Calculated properties

Bi<sub>6</sub>La<sub>17</sub>O<sub>36</sub>Sc (space group No. 1) by r²SCANh => enthalpy of formation -3.1 eV atom⁻¹
SiTe<sub>3</sub> (space group No. 62) by DFT (r2SCAN) => calculated density 4.80 g/cc, energy relative to the most stable decomposition products 75 meV/atom, cohesive energy of the solid 2.88 eV atom⁻¹
Ba<sub>24</sub>O<sub>48</sub>TeW<sub>7</sub> (space group No. 225) by hybrid DFT (HSE06) => net magnetic moment μ 0.0 μB/atom
CsF<sub>7</sub>W (space group No. 205) by r²SCAN+U => mean atomic volume 17 Å3/atom
SiTi<sub>3</sub> (space group No. 63) by DFT (PBEsol) => calculated density 4.52 g/cc, energy relative to the most stable decomposition products 63 meV/atom, density of states at the Fermi level 1.10 per eV per atom
F<sub>2</sub>HfO<sub>6</sub>P<sub>2</sub> (space group No. 164) by r²SCAN+rVV10 => calculated density 4.26 g/cc, energy relative to the most stable decomposition products -32 meV/atom, cohesive energy of the solid 5.98 eV atom⁻¹
NaPSr (space group No. 189) by DD-r²SCANH with spin-orbit coupling => E<sub>g</sub>^dir − E<sub>g</sub> (DD-r2SCANH) 0.00 eV
CuAu-type IrNb(100) surface by r²SCAN+rVV10 => surface energy per unit area 3.2 J/m²
FeO<sub>5</sub>Ti<sub>2</sub> (space group No. 63), V<sub>O</sub><sup>0</sup>, μ_O at the O-rich limit by r²SCAN+U => formation energy E<sub>f</sub> 5.7 eV
InSe<sub>3</sub>Y (space group No. 141) by hybrid DFT (HSE06) => net magnetic moment μ 0.0 μB/atom
InSe (space group R3m) by the study of doping limits (r²SCAN+rVV10, against HSE06's band edges) => E<sub>C</sub> − E<sub>F</sub> at the n-type doping limit -0.70 eV, lowest Fermi level attainable by p-type doping, referenced to the VBM -0.42 eV
Mg<sub>5</sub>NbRh<sub>6</sub>(10-11) surface (space group No. 164) by DFT (r2SCAN) => electron work function 3.7 eV